{"formula": "Cu5Al", "sg": "P-62m", "xc": "DFT (r2SCAN)", "a [angstrom]": 4.432, "lattice parameter c [angstrom]": 4.177, "mass density [g/cm3]": 8.055, "mean distance to the closest neighbouring atom [angstrom]": 2.554}
{"formula": "Bi2Mn2Ca", "sg": "#11", "xc": "DFT (PBEsol)", "remark": "not the ground state", "a [angstrom]": 7.531, "unit-cell parameter b [angstrom]": 4.058, "lattice parameter c [angstrom]": 7.722, "mass density [g/cm3]": 8.038, "mean distance to the closest neighbouring atom [angstrom]": 2.820, "angle between the a and c axes of the conventional cell [°]": 96.16}
{"formula": "Zr2N2Se", "sg": "#12", "xc": "hybrid DFT (HSE06)", "a [angstrom]": 3.633, "lattice parameter c [angstrom]": 6.632, "mass density [g/cm3]": 6.338, "mean distance to the closest neighbouring atom [angstrom]": 2.295, "mean separation ⟨d⟩ between zirconium and its 4 closest neighbors [angstrom]": 2.146}
{"formula": "MgCdSe2", "sg": "Pc", "xc": "DFT (r2SCAN)", "a [angstrom]": 4.070, "unit-cell parameter b [angstrom]": 7.670, "lattice parameter c [angstrom]": 7.447, "mass density [g/cm3]": 4.631, "mean distance to the closest neighbouring atom [angstrom]": 2.605, "angle between the a and c axes of the conventional cell [°]": 114.7}
{"formula": "MnTi3", "sg": "#71", "case": "at 6 GPa", "xc": "DFT (r2SCAN)", "a [angstrom]": 3.011, "unit-cell parameter b [angstrom]": 4.376, "lattice parameter c [angstrom]": 8.845, "mass density [g/cm3]": 5.659, "mean distance to the closest neighbouring atom [angstrom]": 2.481, "shortest center-to-vertex distance in the Ti coordination polyhedron [angstrom]": 2.423}
{"formula": "InGaP2", "sg": "P3m1", "case": "at 1.5 GPa", "xc": "DFT (PBEsol)", "a [angstrom]": 3.958, "lattice parameter c [angstrom]": 6.557, "mass density [g/cm3]": 4.601, "mean distance to the closest neighbouring atom [angstrom]": 2.390, "shortest center-to-vertex distance in the In coordination polyhedron [angstrom]": 2.478, "longest In bond length in the first coordination shell [angstrom]": 2.527}
{"formula": "Ga2In3As4Sb", "sg": "#160", "xc": "DFT (r2SCAN)", "a [angstrom]": 4.258, "lattice parameter c [angstrom]": 52.48, "mass density [g/cm3]": 5.473, "mean distance to the closest neighbouring atom [angstrom]": 2.557}
{"formula": "AlSc3Si2", "sg": "#71", "xc": "DFT (r2SCAN)", "a [angstrom]": 3.869, "unit-cell parameter b [angstrom]": 4.072, "lattice parameter c [angstrom]": 14.29, "mass density [g/cm3]": 3.216, "mean distance to the closest neighbouring atom [angstrom]": 2.737, "mean separation ⟨d⟩ between aluminum and its 8 closest neighbors [angstrom]": 2.758}
{"formula": "Zn5Hg3S5Se3", "sg": "#156", "case": "-1.2% biaxial strain in the (0001) plane", "xc": "DFT (r2SCAN)", "a [angstrom]": 3.941, "lattice parameter c [angstrom]": 26.92, "mass density [g/cm3]": 6.080, "mean distance to the closest neighbouring atom [angstrom]": 2.406, "shortest center-to-vertex distance in the Se coordination polyhedron [angstrom]": 2.432, "longest Se bond length in the first coordination shell [angstrom]": 2.622}
{"formula": "SnZnP2", "sg": "#115", "case": "-1% biaxial strain in the (001) plane", "xc": "DFT (r2SCAN)", "a [angstrom]": 3.962, "lattice parameter c [angstrom]": 5.686, "mass density [g/cm3]": 4.577, "mean distance to the closest neighbouring atom [angstrom]": 2.404, "shortest center-to-vertex distance in the P coordination polyhedron [angstrom]": 2.367, "longest P bond length in the first coordination shell [angstrom]": 2.514, "experimental value": "unstrained SnZnP2 (chalcopyrite, I-42d): density 4.52 g/cm³ (298 K, X-ray)"}
{"formula": "CdLiVO4", "sg": "Cmcm", "case": "at 5 GPa", "xc": "DFT (r2SCAN)", "a [angstrom]": 5.885, "unit-cell parameter b [angstrom]": 8.765, "lattice parameter c [angstrom]": 6.354, "mass density [g/cm3]": 4.748, "mean distance to the closest neighbouring atom [angstrom]": 1.812, "mean distance d_avg of the 6 nearest atoms from the Cd site [angstrom]": 2.255}
{"formula": "Ga2CoSe4", "sg": "#121", "case": "-1.5% biaxial strain in the (001) plane", "xc": "hybrid DFT (HSE06)", "a [angstrom]": 5.384, "lattice parameter c [angstrom]": 11.51, "mass density [g/cm3]": 5.117, "mean distance to the closest neighbouring atom [angstrom]": 2.423, "shortest center-to-vertex distance in the Se coordination polyhedron [angstrom]": 2.420, "longest Se bond length in the first coordination shell [angstrom]": 2.444}
{"formula": "AgPt4", "sg": "#12", "xc": "DFT (PBEsol)", "a [angstrom]": 4.780, "unit-cell parameter b [angstrom]": 2.755, "lattice parameter c [angstrom]": 11.70, "mass density [g/cm3]": 19.32, "mean distance to the closest neighbouring atom [angstrom]": 2.755, "mean separation ⟨d⟩ between silver and its 12 closest neighbors [angstrom]": 2.801}
{"formula": "LaSeCl", "sg": "#59", "xc": "r2SCAN+D3(BJ)", "a [angstrom]": 4.739, "unit-cell parameter b [angstrom]": 5.234, "lattice parameter c [angstrom]": 7.096, "mass density [g/cm3]": 4.780, "mean distance to the closest neighbouring atom [angstrom]": 2.958, "mean separation ⟨d⟩ between selenium and its 4 closest neighbors [angstrom]": 2.964}
{"formula": "Al6PdCa", "sg": "#123", "xc": "DFT (r2SCAN)", "a [angstrom]": 4.236, "lattice parameter c [angstrom]": 8.604, "mass density [g/cm3]": 3.317, "mean distance to the closest neighbouring atom [angstrom]": 2.641, "shortest center-to-vertex distance in the Pd coordination polyhedron [angstrom]": 2.557, "longest Pd bond length in the first coordination shell [angstrom]": 2.557}
{"formula": "ZrRb2Cl2I4", "sg": "#12", "xc": "DFT (r2SCAN)", "a [angstrom]": 13.07, "unit-cell parameter b [angstrom]": 8.210, "lattice parameter c [angstrom]": 6.589, "mass density [g/cm3]": 3.999, "mean distance to the closest neighbouring atom [angstrom]": 2.869, "angle between the a and c axes of the conventional cell [°]": 99.07}
{"formula": "SiGe4C", "sg": "#156", "case": "at 6 GPa", "xc": "DFT (r2SCAN)", "a [angstrom]": 3.671, "lattice parameter c [angstrom]": 9.084, "mass density [g/cm3]": 5.178, "mean distance to the closest neighbouring atom [angstrom]": 2.171, "shortest center-to-vertex distance in the Si coordination polyhedron [angstrom]": 2.289, "longest Si bond length in the first coordination shell [angstrom]": 2.359}
{"formula": "6H-SiC", "sg": "#186", "case": "at 7.5 GPa", "xc": "DFT (r2SCAN)", "a [angstrom]": 3.046, "lattice parameter c [angstrom]": 14.95, "mass density [g/cm3]": 3.326, "mean distance to the closest neighbouring atom [angstrom]": 1.865, "shortest center-to-vertex distance in the Si coordination polyhedron [angstrom]": 1.864, "longest Si bond length in the first coordination shell [angstrom]": 1.873, "experimental value": "SiC (wurtzite, 6-layer polytype, P63mc) at ambient pressure: a = 3.08 Å (listed c/a implies six-layer (6H) cell); SiC (α (6H), P63mc) at ambient pressure: density 3.2 g/cm³"}
{"formula": "BiLi2RbBr3Cl3", "sg": "#1", "case": "-1% biaxial strain in the (100) plane", "xc": "DFT (r2SCAN)", "a [angstrom]": 6.825, "unit-cell parameter b [angstrom]": 6.740, "lattice parameter c [angstrom]": 8.842, "mass density [g/cm3]": 3.404, "mean distance to the closest neighbouring atom [angstrom]": 2.677, "shortest center-to-vertex distance in the Rb coordination polyhedron [angstrom]": 3.230}
{"formula": "AlB3N4", "sg": "#215", "case": "+3% uniaxial strain along [111]", "xc": "DFT (r2SCAN)", "a [angstrom]": 3.852, "mass density [g/cm3]": 3.357, "mean distance to the closest neighbouring atom [angstrom]": 1.635, "shortest center-to-vertex distance in the N coordination polyhedron [angstrom]": 1.614, "longest N bond length in the first coordination shell [angstrom]": 1.801, "average strain perpendicular to the loading direction [%]": -0.409}
{"formula": "Zn2Mg2SeTe3", "sg": "#115", "xc": "hybrid DFT (HSE06)", "a [angstrom]": 4.362, "lattice parameter c [angstrom]": 12.48, "mass density [g/cm3]": 4.484, "mean distance to the closest neighbouring atom [angstrom]": 2.656, "shortest center-to-vertex distance in the Te coordination polyhedron [angstrom]": 2.659, "longest Te bond length in the first coordination shell [angstrom]": 2.769}
{"formula": "MoWSiGe3", "sg": "#8", "xc": "DFT (r2SCAN)", "a [angstrom]": 8.737, "unit-cell parameter b [angstrom]": 3.291, "lattice parameter c [angstrom]": 6.593, "mass density [g/cm3]": 9.947, "mean distance to the closest neighbouring atom [angstrom]": 2.633, "angle between the a and c axes of the conventional cell [°]": 112.2}
{"formula": "IrTiP", "sg": "#216", "case": "at 2 GPa", "xc": "hybrid DFT (HSE06)", "a [angstrom]": 5.729, "mass density [g/cm3]": 9.574, "mean distance to the closest neighbouring atom [angstrom]": 2.481, "mean distance d_avg of the 4 nearest atoms from the P site [angstrom]": 2.481}
{"formula": "P2S", "sg": "P21/m", "xc": "r2SCAN+D3(BJ)", "a [angstrom]": 5.254, "unit-cell parameter b [angstrom]": 3.249, "lattice parameter c [angstrom]": 7.227, "mass density [g/cm3]": 2.666, "mean distance to the closest neighbouring atom [angstrom]": 2.189, "mean separation ⟨d⟩ between sulfur and its 2 closest neighbors [angstrom]": 2.172}
{"formula": "In2LaRbCl6", "sg": "#146", "xc": "DFT (r2SCAN)", "a [angstrom]": 8.060, "lattice parameter c [angstrom]": 19.20, "mass density [g/cm3]": 3.075, "mean distance to the closest neighbouring atom [angstrom]": 2.903, "shortest center-to-vertex distance in the La coordination polyhedron [angstrom]": 2.781, "longest La bond length in the first coordination shell [angstrom]": 2.829}
{"formula": "SrYAgSe3", "sg": "Cmcm", "xc": "hybrid DFT (HSE06)", "a [angstrom]": 4.180, "unit-cell parameter b [angstrom]": 13.81, "lattice parameter c [angstrom]": 10.71, "mass density [g/cm3]": 5.597, "mean distance to the closest neighbouring atom [angstrom]": 2.742, "mean separation ⟨d⟩ between silver and its 4 closest neighbors [angstrom]": 2.619}
{"formula": "LiRbCsSb", "sg": "#11", "xc": "DFT (r2SCAN)", "a [angstrom]": 6.826, "unit-cell parameter b [angstrom]": 6.572, "lattice parameter c [angstrom]": 7.643, "mass density [g/cm3]": 3.478, "mean distance to the closest neighbouring atom [angstrom]": 3.242, "angle between the a and c axes of the conventional cell [°]": 104.9}
{"formula": "SnBa3S4", "sg": "#25", "xc": "DFT (r2SCAN)", "a [angstrom]": 4.441, "unit-cell parameter b [angstrom]": 12.39, "lattice parameter c [angstrom]": 4.566, "mass density [g/cm3]": 4.356, "mean distance to the closest neighbouring atom [angstrom]": 2.991, "shortest center-to-vertex distance in the Sn coordination polyhedron [angstrom]": 2.684}
{"formula": "ScAlN2", "sg": "R3m", "case": "+3% uniaxial strain along [0001]", "xc": "DFT (PBEsol)", "a [angstrom]": 3.228, "lattice parameter c [angstrom]": 16.69, "mass density [g/cm3]": 3.307, "mean distance to the closest neighbouring atom [angstrom]": 1.966, "shortest center-to-vertex distance in the N coordination polyhedron [angstrom]": 1.927, "longest N bond length in the first coordination shell [angstrom]": 2.172}
{"formula": "ordered Sn2.5Ge1.5C", "sg": "#160", "case": "at 4 GPa", "xc": "DFT (r2SCAN)", "a [angstrom]": 3.950, "lattice parameter c [angstrom]": 49.50, "mass density [g/cm3]": 6.223, "mean distance to the closest neighbouring atom [angstrom]": 2.352, "Sn-site bond distance averaged over the first neighbor shell [angstrom]": 2.384}
{"formula": "LaPbSbO6", "sg": "P312", "case": "-1% biaxial strain in the (11-20) plane", "xc": "DFT (r2SCAN)", "a [angstrom]": 5.443, "lattice parameter c [angstrom]": 5.128, "mass density [g/cm3]": 7.048, "mean distance to the closest neighbouring atom [angstrom]": 2.063, "shortest center-to-vertex distance in the Pb coordination polyhedron [angstrom]": 2.162, "longest Pb bond length in the first coordination shell [angstrom]": 2.178}
{"formula": "HfBaP2", "sg": "#12", "xc": "DFT (r2SCAN)", "a [angstrom]": 6.866, "unit-cell parameter b [angstrom]": 3.965, "lattice parameter c [angstrom]": 7.575, "mass density [g/cm3]": 6.383, "mean distance to the closest neighbouring atom [angstrom]": 2.809, "mean separation ⟨d⟩ between phosphorus and its 3 closest neighbors [angstrom]": 2.686}